Calculated properties

Q: What does r2SCAN+rVV10 give for LaZnGa (P6_3mc, hexagonal)?
A: The elongation of the equilibrium shape is 1, the flatness of the equilibrium shape is 1.24, the mean surface energy of the equilibrium shape is 1.216 J/m², the formation energy of a 5 nm particle is -0.397 eV per atom and the sphericity of the equilibrium shape is 0.92.

Q: What does r2SCAN+rVV10 give for Lu3PdAl3Ge2 (P-62m, hexagonal)?
A: The elongation of the equilibrium shape is 1.22, the flatness of the equilibrium shape is 1, the share of the equilibrium shape on its main form of face is 44 %, the mean surface energy of the equilibrium shape is 1.50 J/m², the formation energy of a 5 nm particle is -0.643 eV per atom and the sphericity of the equilibrium shape is 0.96.

Task: estimate the r²SCAN result for BaNi5Ge3 (Cmcm, orthorhombic).
Answer: elongation of the equilibrium shape 1.05, flatness of the equilibrium shape 1.08, share of the equilibrium shape on its main form of face 20 %, mean surface energy of the equilibrium shape 1.289 J/m², formation energy of a 5 nm particle -0.239 eV per atom and sphericity of the equilibrium shape 0.95

Task: estimate the r²SCAN result for VNi4Pt4 (I4/mmm, tetragonal).
Answer: elongation of the equilibrium shape 1.13, flatness of the equilibrium shape 1, share of the equilibrium shape on its main form of face 44 %, mean surface energy of the equilibrium shape 2.055 J/m², formation energy of a 5 nm particle -0.073 eV per atom and sphericity of the equilibrium shape 0.94

Task: estimate the r2SCAN+rVV10 result for Sr2PaO4 (Pbam, orthorhombic).
Answer: elongation of the equilibrium shape 1.13, flatness of the equilibrium shape 1.096, share of the equilibrium shape on its main form of face 47 %, mean surface energy of the equilibrium shape 0.88 J/m², formation energy of a 5 nm particle -3.318 eV per atom and sphericity of the equilibrium shape 0.93

Task: estimate the r²SCAN result for Sc3SbTe2 (Immm).
Answer: elongation of the equilibrium shape 1, flatness of the equilibrium shape 1.002, mean surface energy of the equilibrium shape 0.44 J/m², formation energy of a 5 nm particle -1.148 eV per atom and sphericity of the equilibrium shape 0.81

Q: What does r²SCAN give for Ag2Al5 (R-3m, rhombohedral)?
A: The elongation of the equilibrium shape is 1.31, the flatness of the equilibrium shape is 1, the mean surface energy of the equilibrium shape is 0.814 J/m², the formation energy of a 5 nm particle is 0.102 eV per atom and the sphericity of the equilibrium shape is 0.87.

Task: estimate the r²SCAN result for alpha-WB (I4_1/amd, tetragonal).
Answer: elongation of the equilibrium shape 1.09, flatness of the equilibrium shape 1, share of the equilibrium shape on its main form of face 63 %, mean surface energy of the equilibrium shape 2.586 J/m², formation energy of a 5 nm particle -0.160 eV per atom and sphericity of the equilibrium shape 0.91

Q: What does r2SCAN+rVV10 give for Cd4MnTeSe4 (I-4, tetragonal)?
A: The elongation of the equilibrium shape is 1.04, the flatness of the equilibrium shape is 1, the share of the equilibrium shape on its main form of face is 63 %, the mean surface energy of the equilibrium shape is 0.48 J/m², the formation energy of a 5 nm particle is -0.596 eV per atom and the sphericity of the equilibrium shape is 0.92.

Task: estimate the r²SCAN result for La5C2Br9 (P-1, triclinic) (remark: with most of the surface rearranged).
Answer: elongation of the equilibrium shape 1.16, flatness of the equilibrium shape 1.24, share of the equilibrium shape on its main form of face 28 %, mean surface energy of the equilibrium shape 0.274 J/m², formation energy of a 5 nm particle -1.867 eV per atom and sphericity of the equilibrium shape 0.90

Task: estimate the r²SCAN result for Hg-1212 (Ba2CaCu2HgO6).
Answer: elongation of the equilibrium shape 1.1, flatness of the equilibrium shape 1, mean surface energy of the equilibrium shape 0.864 J/m² and formation energy of a 5 nm particle -1.779 eV per atom

Q: What does r²SCAN give for Zr3Ta3N (Fd-3m, cubic)?
A: The elongation of the equilibrium shape is 1, the flatness of the equilibrium shape is 1, the share of the equilibrium shape on its main form of face is 47 %, the mean surface energy of the equilibrium shape is 1.974 J/m², the formation energy of a 5 nm particle is -0.235 eV per atom and the sphericity of the equilibrium shape is 0.96.

Q: What does r2SCAN+rVV10 give for Bi13O20 (I23, cubic) (remark: with most of the surface rearranged)?
A: The elongation of the equilibrium shape is 1, the flatness of the equilibrium shape is 1, the mean surface energy of the equilibrium shape is 0.63 J/m², the formation energy of a 5 nm particle is -1.227 eV per atom and the sphericity of the equilibrium shape is 0.96.

Q: What does r²SCAN give for ZrTi3N4 (Cmmm, orthorhombic)?
A: The elongation of the equilibrium shape is 1.03, the flatness of the equilibrium shape is 1, the mean surface energy of the equilibrium shape is 1.465 J/m², the formation energy of a 5 nm particle is -1.754 eV per atom and the sphericity of the equilibrium shape is 0.81.

Q: What does r2SCAN+rVV10 give for Sc2GeTe4 (C2/m)?
A: The elongation of the equilibrium shape is 1.13, the flatness of the equilibrium shape is 1.898, the share of the equilibrium shape on its main form of face is 44 %, the mean surface energy of the equilibrium shape is 0.38 J/m², the formation energy of a 5 nm particle is -0.896 eV per atom and the sphericity of the equilibrium shape is 0.82.

Q: What does r²SCAN give for LuAsSe (Pnma, orthorhombic)?
A: The elongation of the equilibrium shape is 1.01, the flatness of the equilibrium shape is 1.732, the share of the equilibrium shape on its main form of face is 43 %, the mean surface energy of the equilibrium shape is 0.59 J/m², the formation energy of a 5 nm particle is -1.421 eV per atom and the sphericity of the equilibrium shape is 0.87.

Task: estimate the r²SCAN result for Na3AuO (Pm-3m, cubic).
Answer: elongation of the equilibrium shape 1, flatness of the equilibrium shape 1, share of the equilibrium shape on its main form of face 99 %, mean surface energy of the equilibrium shape 0.434 J/m² and formation energy of a 5 nm particle -0.842 eV per atom

Task: estimate the r²SCAN result for Sc9Ga3O2 (P-3m1).
Answer: elongation of the equilibrium shape 1.02, flatness of the equilibrium shape 1, mean surface energy of the equilibrium shape 1.32 J/m², formation energy of a 5 nm particle -1.082 eV per atom and sphericity of the equilibrium shape 0.96

Q: What does r²SCAN give for Sc2MnNi3 (P6_3/mmc, hexagonal)?
A: The elongation of the equilibrium shape is 1, the flatness of the equilibrium shape is 1.06, the mean surface energy of the equilibrium shape is 1.891 J/m², the formation energy of a 5 nm particle is -0.228 eV per atom and the sphericity of the equilibrium shape is 0.98.

Task: estimate the r²SCAN result for ScZr (P-6m2, hexagonal).
Answer: elongation of the equilibrium shape 1.05, flatness of the equilibrium shape 1, mean surface energy of the equilibrium shape 1.48 J/m², formation energy of a 5 nm particle 0.301 eV per atom and sphericity of the equilibrium shape 0.97

Task: estimate the r2SCAN+rVV10 result for Ta2BS (P63/mmc).
Answer: elongation of the equilibrium shape 1, flatness of the equilibrium shape 1.47, share of the equilibrium shape on its main form of face 38 %, mean surface energy of the equilibrium shape 2.172 J/m², formation energy of a 5 nm particle -0.720 eV per atom and sphericity of the equilibrium shape 0.91

Q: What does r2SCAN+rVV10 give for Cs3Pt2Hg7 (I4/mmm, tetragonal)?
A: The elongation of the equilibrium shape is 1, the flatness of the equilibrium shape is 2.23, the share of the equilibrium shape on its main form of face is 54 %, the mean surface energy of the equilibrium shape is 0.32 J/m² and the formation energy of a 5 nm particle is -0.179 eV per atom.

Task: estimate the r2SCAN+rVV10 result for Gd5Pb3 (P6_3/mcm, hexagonal).
Answer: elongation of the equilibrium shape 1, flatness of the equilibrium shape 1.156, share of the equilibrium shape on its main form of face 39 %, mean surface energy of the equilibrium shape 1.15 J/m², formation energy of a 5 nm particle -0.446 eV per atom and sphericity of the equilibrium shape 0.97

Q: What does r²SCAN give for Sr2InTaO6 (P21/c)?
A: The elongation of the equilibrium shape is 1.01, the flatness of the equilibrium shape is 1.03, the share of the equilibrium shape on its main form of face is 25 %, the mean surface energy of the equilibrium shape is 1.332 J/m², the formation energy of a 5 nm particle is -2.834 eV per atom and the sphericity of the equilibrium shape is 0.94.